Formula & Space group & System & Method & Remark & Result \\
\hline
Sc2MoAl2Ga & C2/m & +5.4% shear strain between [010] and [100] & PET-OMAD-S (machine-learned potential) & - & energy relative to the unstrained cell 11.21 meV/atom; shear stress 3.924 GPa \\
tetragonal CaCu$_2$SiS$_4$ & I$\bar{4}$2m, no. 121 & +1.6% [100] uniaxial strain, lateral dimensions fixed & DFT (PBEsol) & - & energy relative to the unstrained cell 1.711 meV/atom; uniaxial stress, positive in tension 1.777 GPa \\
BSi2P & I-42d & +1.2% uniaxial strain along [100] & DFT-LDA & - & energy relative to the unstrained cell 1.251 meV/atom; uniaxial stress, positive in tension 2.288 GPa \\
cubic MnCo$_2$Sn intermetallic & Fm$\bar{3}$m, no. 225 & +1.5% equibiaxial strain in (001) & PET-OMat-S (machine-learned potential) & - & energy relative to the unstrained cell 3.916 meV/atom; mean in-plane stress, positive in tension 3.095 GPa \\
AgSnGaF6 & P3 & -1.5% biaxial strain in the (0001) plane & PBEsol+D3(BJ) & doubtful: this method may have relaxed the cell to another structure than the given one & energy relative to the unstrained cell 1.809 meV/atom; mean in-plane stress, positive in tension -1.609 GPa \\
tetragonal potassium gold carbide (KAuC$_2$) & P4$_2$/mmc, no. 131 & -1.2% equibiaxial strain in (001) & DFT (PBEsol) & - & energy relative to the unstrained cell 5.387 meV/atom; mean in-plane stress, positive in tension -3.023 GPa \\
GaAl3N4 & R-3m & +0.75% uniaxial strain along [1-100] & PET-OMat-S (machine-learned potential) & - & energy relative to the unstrained cell 0.679 meV/atom; uniaxial stress, positive in tension 3.306 GPa \\
HgP2 & Pna21 & -1.5% uniaxial strain along [001] & optB88-vdW & - & energy relative to the unstrained cell 0.925 meV/atom; uniaxial stress, positive in tension -0.835 GPa \\